Computed values

trirutile-type nickel tantalate, P on the Ni site (PNi), 1/4 substitution / r²SCAN / total spin magnetic moment of the cell: 5 Bohr magnetons / highest spin moment of any atom: 1.552 Bohr magnetons
Au$_2$BiY$_2$ in P4/mbm, tetragonal / HSE12 / calculated electronic band gap: 0.00 eV
SnGe3C2 in P3m1, (11-20) surface, 7.2 Å film / r²SCAN / WF: 4.75 eV
CoNi$_4$ in I4/m, tetragonal, (001) face, film 3.5 angstroms in thickness / r²SCAN / WF: 4.95 eV
Mo$_3$Ti in Fm-3m, cubic, Sc on the Ti site (ScTi), 1/8 substitution / MVS / D(E) averaged from about 0.4 eV below to about 0.4 eV above E$_F$: 0.828 states/eV per atom
CsAlTe2 in C2/c, (100) surface, 11.1 Å film / r²SCAN / valence band maximum below the vacuum level: 4.66 eV
Ba$_3$Ge$_4$Zn$_2$, (110) film, around 8 Å in thickness, indices relative to the ordered structure's axes / HSE (remark: doubtful: this k-mesh is coarse for a metal) / WF: 3.01 eV
(110)-oriented tetragonal Zr₄CoAg surface in P4/mmm, 4.5 Å thin film / EAM (force field) / E$_{surf}$: 1.59 J m-2